1. intermetallic V$_{2}$Al$_{3}$ (C2/m): hybrid DFT (HSE06) formation energy -0.32 eV/atom